Simulation summary

At the DFT-PBEsol level, Ba$_{2}$CoZnO$_{2}$S$_{2}$ in P3m1 shows a mean atomic volume of 20.2 Å³ per atom.
According to MS-PBEl, BaLuCuFeO$_{5}$ in P4mm (remark: not the ground state) has an average DOS within approximately ±0.2 eV of the Fermi level of 0.126 states/eV per atom, a spin polarisation in the vicinity of the Fermi level of 15.35 % and a largest single-site spin moment (m$_{max}$) of 3.964 μB.
At the DFT-r2SCAN level, Sr$_{3}$C in Cmme (at 1 GPa) shows a mean atomic volume of 34.5 Å³ per atom.
At the r2SCAN+D3(BJ) level, C6Br4O6Ru2 in C2/m (+3.6% shear strain between [100] and [010]) shows a total energy per atom referenced to zero strain of 0.387 meV atom⁻¹ and a tangential stress of 0.179 GPa.